Calculated properties

DFT (r2SCAN) run on CoPt7 (I4/mmm) (remark: without LO-TO splitting) finished: highest zone-center phonon frequency = 203 cm-1
PET-MAD-S 1.6 (machine-learned potential) run on Rh2CuSi (Fm-3m) (remark: without LO-TO splitting) finished: highest zone-center phonon frequency = 254 cm-1